linear response in r2SCAN gives HoOsB2 (Pnma) an electron-phonon coupling λ of 0.61.
r2SCAN gives Ca2CrHf4O24Si3V2 (C2) a density of 4.35 g/cm³, an energy above competing phases of 76 meV/atom and a cohesive energy of 6.56 eV/atom.
r2SCAN+rVV10 gives ordered Sn0.5Ge0.5F3 (R-3) a density of 5.26 g/cm³, an energy above competing phases of 24 meV/atom and a cohesive energy of 4.18 eV/atom.
r2SCAN+rVV10 gives InTeSe (P21/c) a density of 5.80 g/cm³, an energy above competing phases of 105 meV/atom and a cohesive energy of 3.01 eV/atom.
r2SCAN gives ordered Hf1.5Zr0.5NbAl (P-6m2) (remark: the magnetic order is undecided) a net magnetic moment of 0.01 μB per atom.
phonons at Γ and the response to a field (r2SCAN) gives C39Si41 (P-4) (temperature: 900, bands: hse06, carriers: holes, doping: 19) a static permittivity, as AMSET was given it of 10.0 and a polar phonon's effective energy of 119 meV.
HSE06+D3 predicts that NdO3Sm (R-3) (remark: 4f levels left out) has a calculated band gap of 5.35 eV.
r2SCAN predicts that ClO4Sb2Y (P4212) has a volume of 16.7 Å³ per atom.